First-principles data

MgZr2 (R-3m) by WC => N(E) within ~0.4 eV of EF 0.906 states/eV per atom